First-principles data

compound & case & theory & remark & impurity segregation energy with respect to the substitutional position in bulk Ru (negative = attractive) [eV] \\
\hline
Cu at the (10-12)[1-210] symmetric tilt grain boundary in hcp Ru & substituting on the most open Ru site, one solute atom per 0.69 nm² & DFT-r2SCAN & this method missed its lab check & -0.13 \\